DFT results

Within r²SCAN, Ru3AlGe2 (#123) is found to have a volume-specific absorption cross-section σ_abs/V of a small sphere in H₂O (400–700 nm) of 11 μm²/μm³ and a volume-specific absorption cross-section σ_abs/V of a small sphere in H₂O (700–1350 nm) of 12 μm²/μm³. CrRh2Pd (R-3m) was studied in r²SCAN, where its volume-specific absorption cross-section σ_abs/V of a small sphere in H₂O (400–700 nm) equals 9.3 μm²/μm³ and its volume-specific absorption cross-section σ_abs/V of a small sphere in H₂O (700–1350 nm) equals 2.4 μm²/μm³. Within r2SCAN+rVV10, TaSbS4 (#10) is found to have a volume-specific absorption cross-section σ_abs/V of a small sphere in H₂O (400–700 nm) of 15 μm²/μm³ and a volume-specific absorption cross-section σ_abs/V of a small sphere in H₂O (700–1350 nm) of 2.7 μm²/μm³. Within r²SCAN, DyNiP (P63/mmc) is found to have a volume-specific absorption cross-section σ_abs/V of a small sphere in H₂O (400–700 nm) of 21 μm²/μm³ and a volume-specific absorption cross-section σ_abs/V of a small sphere in H₂O (700–1350 nm) of 7.0 μm²/μm³. Zr2Ag4Zn3 (#69) was studied in r²SCAN, where its volume-specific absorption cross-section σ_abs/V of a small sphere in H₂O (400–700 nm) equals 19 μm²/μm³ and its volume-specific absorption cross-section σ_abs/V of a small sphere in H₂O (700–1350 nm) equals 4.8 μm²/μm³. Ti6C5F (#12) was studied in r²SCAN, where its volume-specific absorption cross-section σ_abs/V of a small sphere in H₂O (400–700 nm) equals 12 μm²/μm³ and its volume-specific absorption cross-section σ_abs/V of a small sphere in H₂O (700–1350 nm) equals 9.1 μm²/μm³. Within r²SCAN, W2CuAl5 (#123) is found to have a volume-specific absorption cross-section σ_abs/V of a small sphere in H₂O (400–700 nm) of 6.1 μm²/μm³ and a volume-specific absorption cross-section σ_abs/V of a small sphere in H₂O (700–1350 nm) of 2.0 μm²/μm³. Within r2SCAN+rVV10, Ba12In3O4 (Im-3) is found to have a volume-specific absorption cross-section σ_abs/V of a small sphere in H₂O (400–700 nm) of 28 μm²/μm³ and a volume-specific absorption cross-section σ_abs/V of a small sphere in H₂O (700–1350 nm) of 11 μm²/μm³. Within r²SCAN, ZrFeRu2C (#123) is found to have a volume-specific absorption cross-section σ_abs/V of a small sphere in H₂O (400–700 nm) of 7.1 μm²/μm³ and a volume-specific absorption cross-section σ_abs/V of a small sphere in H₂O (700–1350 nm) of 3.2 μm²/μm³. AuInBi (#12) was studied in r2SCAN+rVV10, where its volume-specific absorption cross-section σ_abs/V of a small sphere in H₂O (400–700 nm) equals 13 μm²/μm³ and its volume-specific absorption cross-section σ_abs/V of a small sphere in H₂O (700–1350 nm) equals 2.6 μm²/μm³. La8GeSe4S3 (#166) was studied in r2SCAN+rVV10, where its volume-specific absorption cross-section σ_abs/V of a small sphere in H₂O (400–700 nm) equals 22 μm²/μm³ and its volume-specific absorption cross-section σ_abs/V of a small sphere in H₂O (700–1350 nm) equals 22 μm²/μm³. Within r²SCAN, ScFe3Ge2 (P63/mmc) is found to have a volume-specific absorption cross-section σ_abs/V of a small sphere in H₂O (400–700 nm) of 19 μm²/μm³ and a volume-specific absorption cross-section σ_abs/V of a small sphere in H₂O (700–1350 nm) of 5.3 μm²/μm³. SrMg2InSn2 (#164) was studied in r²SCAN, where its volume-specific absorption cross-section σ_abs/V of a small sphere in H₂O (400–700 nm) equals 11 μm²/μm³ and its volume-specific absorption cross-section σ_abs/V of a small sphere in H₂O (700–1350 nm) equals 3.5 μm²/μm³. Within r²SCAN, La2Pd3ZnGa4 (#115) is found to have a volume-specific absorption cross-section σ_abs/V of a small sphere in H₂O (400–700 nm) of 26 μm²/μm³ and a volume-specific absorption cross-section σ_abs/V of a small sphere in H₂O (700–1350 nm) of 5.2 μm²/μm³. Within r²SCAN, Ba2Al2Ge2P (#12) is found to have a volume-specific absorption cross-section σ_abs/V of a small sphere in H₂O (400–700 nm) of 11 μm²/μm³ and a volume-specific absorption cross-section σ_abs/V of a small sphere in H₂O (700–1350 nm) of 6.5 μm²/μm³. Within r²SCAN, Mo2RhIr5 (#38) is found to have a volume-specific absorption cross-section σ_abs/V of a small sphere in H₂O (400–700 nm) of 5.9 μm²/μm³ and a volume-specific absorption cross-section σ_abs/V of a small sphere in H₂O (700–1350 nm) of 3.2 μm²/μm³. ScNi2In (#194) was studied in r²SCAN, where its volume-specific absorption cross-section σ_abs/V of a small sphere in H₂O (400–700 nm) equals 18 μm²/μm³ and its volume-specific absorption cross-section σ_abs/V of a small sphere in H₂O (700–1350 nm) equals 6.4 μm²/μm³. Within r²SCAN, Zr4InPN2 (#187) is found to have a volume-specific absorption cross-section σ_abs/V of a small sphere in H₂O (400–700 nm) of 14 μm²/μm³ and a volume-specific absorption cross-section σ_abs/V of a small sphere in H₂O (700–1350 nm) of 4.8 μm²/μm³. Within r²SCAN, Mn6FeCo (#123) is found to have a volume-specific absorption cross-section σ_abs/V of a small sphere in H₂O (400–700 nm) of 11 μm²/μm³ and a volume-specific absorption cross-section σ_abs/V of a small sphere in H₂O (700–1350 nm) of 3.4 μm²/μm³. Within r²SCAN, ScPtAg (#63) is found to have a volume-specific absorption cross-section σ_abs/V of a small sphere in H₂O (400–700 nm) of 20 μm²/μm³ and a volume-specific absorption cross-section σ_abs/V of a small sphere in H₂O (700–1350 nm) of 6.2 μm²/μm³. Within r²SCAN, Ti2TaIr3 (#51) is found to have a volume-specific absorption cross-section σ_abs/V of a small sphere in H₂O (400–700 nm) of 9.1 μm²/μm³ and a volume-specific absorption cross-section σ_abs/V of a small sphere in H₂O (700–1350 nm) of 4.0 μm²/μm³. Within r2SCAN+rVV10, neodymium diantimonide (NdSb2) (#64) is found to have a volume-specific absorption cross-section σ_abs/V of a small sphere in H₂O (400–700 nm) of 16 μm²/μm³ and a volume-specific absorption cross-section σ_abs/V of a small sphere in H₂O (700–1350 nm) of 6.1 μm²/μm³. Within r²SCAN, La3Ga2Ge2 (C2/m) is found to have a volume-specific absorption cross-section σ_abs/V of a small sphere in H₂O (400–700 nm) of 15 μm²/μm³ and a volume-specific absorption cross-section σ_abs/V of a small sphere in H₂O (700–1350 nm) of 5.7 μm²/μm³. Within r²SCAN, Ti4Mo5 (#12) is found to have a volume-specific absorption cross-section σ_abs/V of a small sphere in H₂O (400–700 nm) of 10 μm²/μm³ and a volume-specific absorption cross-section σ_abs/V of a small sphere in H₂O (700–1350 nm) of 4.1 μm²/μm³. Ca3YIn12 (P4/mmm) was studied in r²SCAN, where its volume-specific absorption cross-section σ_abs/V of a small sphere in H₂O (400–700 nm) equals 11 μm²/μm³ and its volume-specific absorption cross-section σ_abs/V of a small sphere in H₂O (700–1350 nm) equals 2.2 μm²/μm³. Within r2SCAN+rVV10, In3Sn3Se8 (#166) is found to have a volume-specific absorption cross-section σ_abs/V of a small sphere in H₂O (400–700 nm) of 7.9 μm²/μm³ and a volume-specific absorption cross-section σ_abs/V of a small sphere in H₂O (700–1350 nm) of 3.8 μm²/μm³. Ti5SbP2 (#140) was studied in r²SCAN, where its volume-specific absorption cross-section σ_abs/V of a small sphere in H₂O (400–700 nm) equals 17 μm²/μm³ and its volume-specific absorption cross-section σ_abs/V of a small sphere in H₂O (700–1350 nm) equals 5.2 μm²/μm³. Within r2SCAN+rVV10, HfSnSe4 (P2/m) is found to have a volume-specific absorption cross-section σ_abs/V of a small sphere in H₂O (400–700 nm) of 8.8 μm²/μm³ and a volume-specific absorption cross-section σ_abs/V of a small sphere in H₂O (700–1350 nm) of 2.0 μm²/μm³. La2Pd2Pb (#127) was studied in r²SCAN, where its volume-specific absorption cross-section σ_abs/V of a small sphere in H₂O (400–700 nm) equals 16 μm²/μm³ and its volume-specific absorption cross-section σ_abs/V of a small sphere in H₂O (700–1350 nm) equals 6.7 μm²/μm³. Within r²SCAN, LaBi2O4Te (P4/mmm) is found to have a volume-specific absorption cross-section σ_abs/V of a small sphere in H₂O (400–700 nm) of 3.5 μm²/μm³ and a volume-specific absorption cross-section σ_abs/V of a small sphere in H₂O (700–1350 nm) of 17 μm²/μm³. ordered YNi2Ge1.5Si0.5 (#115) was studied in r²SCAN, where its volume-specific absorption cross-section σ_abs/V of a small sphere in H₂O (400–700 nm) equals 21 μm²/μm³ and its volume-specific absorption cross-section σ_abs/V of a small sphere in H₂O (700–1350 nm) equals 6.9 μm²/μm³. In12Sn3Sb (#123) was studied in r²SCAN, where its volume-specific absorption cross-section σ_abs/V of a small sphere in H₂O (400–700 nm) equals 5.1 μm²/μm³ and its volume-specific absorption cross-section σ_abs/V of a small sphere in H₂O (700–1350 nm) equals 1.5 μm²/μm³.